Computed values

HSE06 run on GaBPSb (space group Cm), neutral B vacancy (site 3 of 3), 24-atom cell, from the pure elements (remark: doubtful: it includes the strain energy of another functional's geometry) finished: formation enthalpy = 0.55 eV
optB88-vdW run on alpha-ruthenium(III) iodide (space group R-3), 2D form, 1 layer finished: electronic density of states near the Fermi level (within about 0.2 eV) = 1.615 states/eV per atom
PET-OMat-S (machine-learned potential) run on Ti2MoCoIr2Si3 (space group Amm2) finished: Hill-averaged shear modulus GH = 93.11 GPa, Young's modulus (Voigt–Reuss–Hill average) = 243.6 GPa, largest normal-mode wavenumber at the simulation cell's Brillouin-zone center = 422.0 cm⁻¹, Ti2MoCo3Si3–Ti2MoIr3Si3 mixing energy (Amm2 endmembers as reference) = -3.740 meV per atom, ν_VRH = 0.308, longitudinal sound speed in the polycrystalline material = 5.947 km/s
MS1 run on ordered Ta0.5Nb0.5W (space group Fm-3m) (remark: doubtful: it includes the strain energy of another functional's geometry) finished: formation energy per atom = -0.08 eV per atom
LDA run on Hf2PtAu (space group P2_1/m) finished: electronic density of states near the Fermi level (within about 0.2 eV) = 0.647 states/eV per atom
r2SCAN+D3(BJ) run on TaW2S5Se (space group Cm) finished: electronic density of states near the Fermi level (within about 0.4 eV) = 0.352 states/eV per atom
PBEsol run on α-copper(II) pyrovanadate, (010) surface plane, 15.2 Å film (remark: not the ground state) finished: net magnetization = 0.17 μB/atom
HSE06 run on cadmium cyanamide (CdCN2) (space group I-42d), (110) surface plane, 10.3 Å film finished: ionization potential (IP) = 6.70 eV
HSE06 run on orthorhombic tungsten monoboride, (100) surface plane, 7.9 Å film (remark: doubtful: it includes the strain energy of another functional's geometry) finished: γ_surf = 4.04 J/m²
r2SCAN+SOC run on BaRu2Ge2 (space group Fddd), (100) surface plane, 11.0 Å film (remark: doubtful: it includes the strain energy of another functional's geometry) finished: γ_surf = 1.38 J/m²
MACE-MPA-0 (machine-learned potential) run on ScPtAg (space group P4/nmm), neutral missing Ag atom, 24-atom cell, from the pure elements finished: formation enthalpy = 1.05 eV
r2SCAN+rVV10 run on SnB2O3F2 (space group P31m), 2D form, 5 layers finished: energy of cleavage = 2.82 J/m²
PBEsol run on ScPdP (space group P31m), Pd-site Pt, 1 in 9 (remark: doubtful: the average over energy may be far from the value at the Fermi level itself, and can even change the other way) finished: electronic density of states near the Fermi level (within about 0.4 eV) = 0.287 states/eV per atom
HSE06 run on Hf2AuN (space group P6_3/mmc), Au-site Sb, 1 in 8 finished: electronic density of states near the Fermi level (within about 0.4 eV) = 0.308 states/eV per atom
HSE06+D3 run on ZrSe2 (space group R-3m) finished: cell length a = 3.776 Å, c = 19.46 Å, mass density = 5.166 g/cm3, mean nearest-neighbor separation = 2.683 Å, average layer spacing d_avg = 6.486 Å [experiment: ZrSe2 (hexagonal, P-3m1): density = 5.48 g/cm³]
HSE06 run on YPd2Si2, (100) film, about 8 Å thick finished: calculated VBM–CBM gap = 0.00 eV